formula; system; theory; remark; energy of the most strongly bound state found (relative to the separated reactants) [eV]; reaction energy (from the most strongly bound state found to the separated products) [eV]
amorphous Al2O3 with 7.2 F per nm²; ligand transfer F* + SiHCl(CH3)2 → Cl* + SiHF(CH3)2, which hands Cl to a top Al atom (originally bonded to 2 O and 2 F), 1.11 nm² cell; ωB97M-V//r²SCAN+rVV10; "not checked against measurements; one patch of a glass that a learned potential made; the surface is metastable, as it has a lower form"; -1.30; 1.13